With HSE06, we obtain for orthorhombic actinium tungsten nitride AcWN<sub>3</sub> (#38) a computed direct band gap of 1.94 eV, a computed energy gap including spin-orbit interaction of 1.05 eV, a ρ of 11.20 g/cm^3 and a ΔE vs. competing phases of -49 meV/atom. Calculations on monoclinic Lu<sub>4</sub>CaNaKO<sub>8</sub> (#11) with HSE06 yield a computed direct band gap of 5.55 eV. Calculations on kesterite SnZnAg<sub>2</sub>Te<sub>4</sub> with HSE06+D3 yield a computed direct band gap of 1.01 eV, a ρ of 6.17 g/cm^3 and a ΔE vs. competing phases of 42 meV/atom. With HSE06, we obtain for monoclinic hafnium tantalum oxide HfTa<sub>2</sub>O<sub>7</sub> (#15) a computed direct band gap of 5.02 eV. With HSE06, we obtain for orthorhombic indium monoselenide (#58) a computed direct band gap of 1.86 eV and a computed energy gap including spin-orbit interaction of 1.17 eV. As measured, InSe (phase not stated) has a band gap of 1.2 eV (approximate). As measured, InSe (rhombohedral, R3m) has a smallest direct gap of 1.35 eV. With optB88-vdW, we obtain for orthorhombic barium tantalum selenide BaTa<sub>2</sub>Se<sub>4</sub> (#57) a computed direct band gap of 0.61 eV and a computed energy gap including spin-orbit interaction of 0.40 eV. Calculations on orthorhombic TiAgO<sub>2</sub>F (#46) with r2SCAN yield a computed direct band gap of 1.99 eV. Calculations on MgSiSeS2 (Cmc21) with HSE06 yield a computed direct band gap of 3.20 eV and a computed energy gap including spin-orbit interaction of 3.17 eV. Calculations on Sr6O5S (C2/m) with HSE06 yield a computed direct band gap of 4.45 eV and a computed energy gap including spin-orbit interaction of 4.28 eV. With HSE06, we obtain for orthorhombic strontium zinc oxide Sr<sub>2</sub>ZnO<sub>3</sub> (#62) a computed direct band gap of 4.05 eV. Calculations on trirutile VTa<sub>2</sub>O<sub>6</sub> with HSE06 yield a computed direct band gap of 1.46 eV and a computed energy gap including spin-orbit interaction of 1.45 eV. Calculations on orthorhombic copper thorium titanium oxide Cu<sub>2</sub>ThTi<sub>2</sub>O<sub>7</sub> (#63) with HSE06 yield a computed direct band gap of 1.88 eV, a computed energy gap including spin-orbit interaction of 1.88 eV, a ρ of 6.29 g/cm^3 and a ΔE vs. competing phases of 50 meV/atom. With HSE06, we obtain for orthorhombic YAsTe (#62) a computed direct band gap of 0.60 eV and a computed energy gap including spin-orbit interaction of 0.53 eV. With HSE06, we obtain for tetragonal copper indium titanium sulfide CuInTiS<sub>4</sub> (#91) a computed direct band gap of 0.96 eV. Calculations on tetragonal rubidium silver vanadium oxide RbAg<sub>2</sub>VO<sub>4</sub> (#121) with HSE06 yield a computed direct band gap of 2.82 eV. Calculations on trigonal Ga<sub>2</sub>Lu<sub>2</sub>SrOS<sub>6</sub> (#149) with HSE06 yield a computed direct band gap of 3.24 eV.